## Ga7P5As2 (R3m), +3% biaxial strain in the (10-10) plane, other dimensions held
PBE results
avg. NN distance rNN: 2.435 Å
d_min(P–first shell): 2.427 Å
distance from P to its farthest first-shell neighbor: 2.458 Å

## Mg2ZnS2Se (Cm), on the lattice of Cd2ZnS2Se
LDA results
avg. NN distance rNN: 2.410 Å
mean bond length between the Mg site and its 4 nearest neighbours: 2.508 Å

## Pb3Sn2S2Se3 (R3m, no. 160), +3% biaxial (001) strain at constant perpendicular cell length
PBEsol results
avg. NN distance rNN: 2.883 Å
d_min(S–first shell): 2.722 Å
distance from S to its farthest first-shell neighbor: 3.218 Å

## Sr2TiSnO6 (Fm-3m, no. 225), at the lattice parameters of Sr2ZrSnO6
PBEsol results
avg. NN distance rNN: 2.186 Å
mean bond length between the Ti site and its 6 nearest neighbours: 1.996 Å

## CdSeO3 (Pnma, no. 62), strained +3.38% in shear between [010] and [100]
PBEsol results
avg. NN distance rNN: 1.843 Å
d_min(Se–first shell): 1.728 Å
distance from Se to its farthest first-shell neighbor: 1.744 Å

## BaCaMg4P4 (P2/m, no. 10), at the lattice parameters of BaCaMg4As4
PBEsol results
avg. NN distance rNN: 2.740 Å
mean bond length between the P site and its 4 nearest neighbours: 2.665 Å

## ScNbO4 (P-4m2), on the lattice of YNbO4
r²SCAN results
avg. NN distance rNN: 2.028 Å
mean bond length between the Sc site and its 4 nearest neighbours: 2.075 Å

## Bi2S3 (Pnma, no. 62), +2% [010] uniaxial strain, lateral dimensions fixed
PBE+D3(BJ) results
avg. NN distance rNN: 2.688 Å
d_min(Bi–first shell): 2.632 Å
distance from Bi to its farthest first-shell neighbor: 3.292 Å

## Zr2Br3Cl5 (P1), +2% biaxial strain in the (001) plane, other dimensions held
PBE+D3(BJ) results
avg. NN distance rNN: 2.449 Å
d_min(Zr–first shell): 2.330 Å
distance from Zr to its farthest first-shell neighbor: 2.824 Å

## Sn4C9Si3 (P3m1, no. 156), +2.4% biaxial (0001) strain at constant perpendicular cell length
rVV10 results
avg. NN distance rNN: 1.892 Å
d_min(Si–first shell): 1.873 Å
distance from Si to its farthest first-shell neighbor: 1.945 Å

## TaSe2, isolated sheet, uniaxial strain of -1.5% parallel to the shortest primitive vector
PBEsol results
avg. NN distance rNN: 2.577 Å
vertical distance between the top and bottom atoms: 3.348 Å
d_min(Se–first shell): 2.577 Å
distance from Se to its farthest first-shell neighbor: 2.590 Å
in-plane strain perpendicular to the loading direction: 0.498 %

## WMoO6, sheet, +0.8% biaxial strain in its plane
PBE results
avg. NN distance rNN: 1.787 Å
vertical distance between the top and bottom atoms: 6.377 Å
d_min(W–first shell): 1.706 Å
distance from W to its farthest first-shell neighbor: 2.076 Å

## CdPbSSe (P3m1, no. 156), at the lattice parameters of CdHgSSe
PBE results
avg. NN distance rNN: 2.546 Å
mean bond length between the Pb site and its 4 nearest neighbours: 2.740 Å

## Hf3ZrO8 (P1), on the lattice of ZrTi3O8
PBE results
avg. NN distance rNN: 2.015 Å
average distance from the Hf site to the atoms in its nearest-neighbour shell: 2.078 Å

## Cs2Pb2Cl3Br3 (P-4m2, no. 115), +3% biaxial (001) strain at constant perpendicular cell length
PBE results
avg. NN distance rNN: 3.206 Å
d_min(Cl–first shell): 2.841 Å
distance from Cl to its farthest first-shell neighbor: 3.027 Å

## Au2Ag (P63/mmc, no. 194), at the lattice parameters of Au2In
PBEsol results
avg. NN distance rNN: 2.777 Å
mean bond length between the Ag site and its 11 nearest neighbours: 2.950 Å